Computed values

GaAl3N4 (I-42m), -4.5% biaxial strain in the (100) plane, other dimensions held
functional: AM05
remark: doubtful
hole effective mass (harmonic mean over directions): 0.648 m_e

zinc-blende CdTe, -1.5% biaxial (110) strain at constant perpendicular cell length
functional: GGA-PBEsol
hole effective mass (harmonic mean over directions): 0.143 m_e
E_strain: 4.847 meV per atom
average of the two in-plane principal stresses (tension taken as positive): -1.484 GPa
experimental value: unstrained CdTe (F-43m): hole mass = 0.72 m_e